rev-vdW-DF2 predicts that Ta3Te2 (I4/mmm, tetragonal) has a total magnetic moment per atom of 0.00 μ_B/atom.
r²SCAN gives HfVAs (Pnma, orthorhombic) (remark: the magnetic order is undecided) a total magnetic moment per atom of 0.00 μ_B/atom.
HSE06 gives CsPd2O3 (R-3m) a total magnetic moment per atom of 0.00 μ_B/atom.
r2SCAN+U gives Sr2FePdO6 (P21/c) a total magnetic moment per atom of 0.00 μ_B/atom.
r²SCAN predicts that RbCuHfSe3 (Cmcm, orthorhombic) has a total magnetic moment per atom of 0.00 μ_B/atom.
r2SCAN+rVV10 gives NaNb2Te4 (P3m1) (remark: the magnetic order is undecided) a total magnetic moment per atom of 0.05 μ_B/atom.
r²SCAN gives L12 Cu3Al (Pm-3m) a total magnetic moment per atom of 0.00 μ_B/atom.
r²SCAN gives Zr2MoPd (Fm-3m, cubic) a total magnetic moment per atom of 0.00 μ_B/atom.
HSE06+D3 predicts that tin ditelluride (P-3m1, trigonal) has a total magnetic moment per atom of 0.00 μ_B/atom.
r²SCAN gives Ta4Ga2C (C2/m) a total magnetic moment per atom of 0.00 μ_B/atom.
r²SCAN gives Ba4Nb3O12 (P6_3mc, hexagonal) (remark: the magnetic order is undecided) a total magnetic moment per atom of 0.05 μ_B/atom.
r²SCAN predicts that iron cobaltite (Imma, orthorhombic) has a total magnetic moment per atom of 0.29 μ_B/atom. Experiment gives Co2FeO4 (spinel, Fd-3m) a saturation moment per atom of 0.143 μB.
r²SCAN gives MnNi2As (Fm-3m, cubic) a total magnetic moment per atom of 1.10 μ_B/atom.
r²SCAN gives Ag5AuCd4 (P-1, triclinic) a total magnetic moment per atom of 0.00 μ_B/atom.
HSE06 gives Sn3WO6 (C2/c, monoclinic) a total magnetic moment per atom of 0.00 μ_B/atom.
r²SCAN predicts that NdCo2AsN (Cmcm, orthorhombic) (remark: 4f moments left out) has a total magnetic moment per atom of 0.00 μ_B/atom.
rev-vdW-DF2 predicts that yttrium tritelluride (Cmcm, orthorhombic) has a total magnetic moment per atom of 0.00 μ_B/atom.
r²SCAN gives In5Se8 (P-42m) (remark: the magnetic order is undecided) a total magnetic moment per atom of 0.08 μ_B/atom.
rev-vdW-DF2 gives AgAu5Si (P4/mmm, tetragonal) a total magnetic moment per atom of 0.00 μ_B/atom.
r²SCAN predicts that NaAg8Al4 (I4/mmm, tetragonal) has a total magnetic moment per atom of 0.00 μ_B/atom.
HSE06 predicts that Sn5Se7 (C2/m, monoclinic) has a total magnetic moment per atom of 0.00 μ_B/atom.
r2SCANh gives SrNb6O16 (Amm2, orthorhombic) a total magnetic moment per atom of 0.00 μ_B/atom.
r²SCAN predicts that Ni5O4(AsO4)2 (C2/m, monoclinic) has a total magnetic moment per atom of 0.00 μ_B/atom.
r2SCAN+rVV10 predicts that AgCuSe2 (C2/m, monoclinic) has a total magnetic moment per atom of 0.00 μ_B/atom.
r²SCAN gives Zr2RhCu (P21/m) a total magnetic moment per atom of 0.00 μ_B/atom.
r²SCAN predicts that V5Ge3 (I4/mcm) has a total magnetic moment per atom of 0.00 μ_B/atom.
r²SCAN gives Ba2CrTaO6 (P63/mmc) a total magnetic moment per atom of 0.00 μ_B/atom.
r2SCANh gives BaZr2O5 (Pnma, orthorhombic) a total magnetic moment per atom of 0.00 μ_B/atom.
r2SCAN+rVV10 gives Sr4SiAs4 (P-43n, cubic) a total magnetic moment per atom of 0.00 μ_B/atom.
r²SCAN predicts that Lu2MnSe4 spinel has a total magnetic moment per atom of 0.00 μ_B/atom.
r2SCAN+D4 gives BiSb3F20 (C2, monoclinic) a total magnetic moment per atom of 0.00 μ_B/atom.
r2SCAN+D4 predicts that LaAsTe (Pnma, orthorhombic) has a total magnetic moment per atom of 0.00 μ_B/atom.